Computed values

Formula, Space group, Case, Theory, Remark, Work function [eV]
Fe1 Ta5(110), P4/mmm, 6.7 Å film, HISS, doubtful, 4.78